Calculations on a neutral In atom interacting with a neutral Ba atom in vacuum (lowest electronic state found, spin-unrestricted) with scalar-relativistic r2SCAN yield a twice the total spin projection (2S_z) at 1 Å of 1, a twice the total spin projection (2S_z) at 1.1 Å of 1, a twice the total spin projection (2S_z) at 1.2 Å of 1, a twice the total spin projection (2S_z) at 1.3 Å of 1, a twice the total spin projection (2S_z) at 1.4 Å of 1 and a twice the total spin projection (2S_z) at 1.5 Å of 1. Calculations on an orthorhombic (Pca2_1) ZrO₂(001) ferroelectric capacitor with Mo(110) electrodes at zero bias (8 cation planes thick, bcc Mo strained to fit the film, abrupt single-domain model, polarization counted from cubic fluorite) with PBEsol on r2SCAN+rVV10 geometries (remark: not checked against measurements) yield an electric field in the film perpendicular to the interfaces (positive in the polarisation direction) of -1.1 MV/cm. Calculations on an N atom (bonded to 2 C, and to Mo of the surface) of intact adsorbed 1,2,4-triazole on clean Mo(110) (coverage 0.89 per nm²) with PBEsol ΔSCF on r2SCAN+rVV10 geometries (remark: not checked against measurements) yield a core-level N 1s binding-energy shift (relative to N bonded to 2 C in gaseous triazole, after adding the adsorbate-free surface's work function) of -2.02 eV. Calculations on wurtzite-structure Al₀.₈₃Sc₀.₁₇N with 4.17% of its cation sites occupied by Y (stress-free, one quasi-random Al38Sc8Y2N48 cell) with DFT (PBEsol) (remark: the same calculation in r2SCAN+rVV10 missed its lab check) yield a kt² of 13.8 %. Calculations on the [Ru(SO₄)(H₂O)₅] species in an aqueous medium (octahedral, singlet, ligand bound by 1 sulfuryl O; ligand, in any protonation state: sulfate) with ωB97M-V/SMD//B3LYP-D4 with no outer waters (remark: a structure keeps a stray imaginary mode) yield an energy of the highest occupied molecular orbital of -8.020 eV, a lowest unoccupied MO energy (orbital may be spatially diffuse) of 0.526 eV, a ΔG_solv (implicit solvent) of -296.9 kJ mol⁻¹ and an electric dipole moment of 24.68 D. With r2SCAN + Landauer transport, we obtain for B in place of Si at the (113) twin boundary in C54-phase TiSi₂ (1.4 solute atoms per nm², with a the shortest axis and c the longest) (remark: this method missed its lab check on pure metals' clean boundaries; may not be converged) a change in specific resistance relative to the clean grain boundary of -0.050 fΩ m², a RA of 1.62 fΩ m², a mean electron reflectivity of 49.4 % and a specific Landauer conductance (per unit area) of 0.3043 ×10¹⁵ S/m². With RPBE + transition-state theory with r2SCAN vibrations, we obtain for Al₂Ti (Cmmm) (stoichiometric crystal, with the a axis shorter than b) (remark: the same calculation in r2SCAN missed its lab check on diffusion in compounds; a lower path may exist) a diffusion activation energy Q in the c direction at 300 °C for net transport of entire formula units (not tracer diffusion) of 3.79 eV, a log10 of the mass-transport (not tracer) diffusion coefficient of whole formula units in cm²/s at 100 °C along the c axis of -50.9, a log10 of the mass-transport (not tracer) diffusion coefficient of whole formula units in cm²/s at 300 °C along the c axis of -33.1 and a log10 of the mass-transport (not tracer) diffusion coefficient of whole formula units in cm²/s at 400 °C along the c axis of -28.1. Calculations on CNH₂ adsorbed on Al-terminated γ-TiAl(110) with rev-vdW-DF2 yield a shortest adsorbate-to-substrate C–Al bond distance of 2.09 Å, a shortest adsorbate-to-substrate C–Ti bond distance of 2.09 Å, a shortest adsorbate-to-substrate N–Al bond distance of 2.04 Å, a carbon–nitrogen bond length in the adsorbate of 1.48 Å and a nitrogen–hydrogen bond length in the adsorbate of 1.03 Å. With r2SCAN+rVV10, we obtain for P on S's site in free-standing monolayer 1T-ZrS2 (remark: a lower bound, as the guest's own compounds aren't counted; not checked against measurements) a neutral-defect formation energy (zirconium-rich, P from black phosphorus) of 0.45 eV and a neutral-defect formation energy (sulfur-rich, P from black phosphorus) of 3.04 eV. Calculations on the mean line of the regular N atoms inside the electrode in a stack of TaN(001)–amorphous SiO₂–TaN(001) junction with O added at an areal density of 4.0 nm⁻² with PBEsol on r2SCAN geometries (remark: one small model of the interface) yield a 1σ site-to-site variation in initial-state ΔBE(N 1s) of 0.08 eV. With DD-r2SCAN, we obtain for iridium incorporated on the silicon sublattice (Ir_Si) in low quartz (SiO₂) (net spin 2 μB at charge -1 and 1 μB at charge -2) (remark: such values missed their lab check) a reorganization energy in charge state -1, from the optimized geometry of charge state -2 of 1.18 eV, a HR factor, q = -1, starting at the q = -2 geometry of 35, a ħΩ (charge -1, -1/-2 configuration coordinate) of 26 meV, a reorganization energy in charge state -2, from the optimized geometry of charge state -1 of 1.25 eV, a HR factor, q = -2, starting at the q = -1 geometry of 35 and a ħΩ (charge -2, -1/-2 configuration coordinate) of 28 meV. With r2SCAN+rVV10, we obtain for anatase TiO₂ (001), hydroxylated with 4.7 terminal OH per nm², at a HCl coverage of 3.1 per nm² (1.28 nm² cell) a mean net atomic charge (Bader) of added H with 1 O neighbors of 0.62 e and an average H–O bond length of added H bonded to 1 O of 0.980 Å. Calculations on the gas-phase reaction GaCl2(NHtBu) → GaCl2(NH2) + Me2C=CH2 with PBE0-D3(BJ) (remark: not checked against measurements) yield a single-step barrier height in enthalpy at 298 K of 277.8 kJ mol⁻¹ and a single-step entropy of activation, ΔS‡, at 298 K and 1 bar of 6 J/(mol K). Calculations on interstitial yttrium (Yᵢ) in Si (in its lowest form at each charge) with r2SCAN meta-GGA yield an Ω_rel for q = +2 with EF at the valence-band maximum of 26.2 Å³, an Ω_rel for q = +2 with EF at the conduction-band minimum of 20.5 Å³, a slope of defect formation energy vs. (001) biaxial tensile strain, charge state +2, Fermi level at VBM of -200 meV/%, a strain derivative of the defect formation energy for uniaxial stress along [110] (tensile strain positive), charge state +2, EF at the VBM, minimum over defect orientations of -97 meV/% and a maximum strain derivative of the defect formation energy over orientations, uniaxial tension along [110], charge state +2, Fermi level at the VBM of -91 meV/%. With ωB97M-V/C-PCM//B3LYP-D4, we obtain for the Nb-O bond-breaking step in wet etching of Nb₂O₅ (modeled by the NbO(OH)₂-ONbO(OH)₂ cluster) by liquid water (3 further explicit waters, in pure water, hydrolysis) (remark: this method missed its lab check; the change with temperature is unreliable; the metal has fewer neighbors than in many solids, so may react far more easily than its film; the metal may hold too few waters; ωB97M-V's barriers on metals are below measured ones; forms with a further bridge, which can be much lower, were left out) a log10 of the per-bond transition state theory rate in s⁻¹ at 80 °C in pure H2O of 3.6 and a log10 of the per-bond transition state theory rate in s⁻¹ at 160 °C in pure H2O of 5.4. Calculations on CH₃Cl on a NiSi(010) surface terminated by both Ni and Si atoms (indexed with b < a < c) with rev-vdW-DF2 yield a shortest adsorbate-to-substrate Cl–Ni bond distance of 2.49 Å, a carbon–hydrogen bond length in the adsorbate of 1.09 Å and a carbon–chlorine bond length in the adsorbate of 1.81 Å.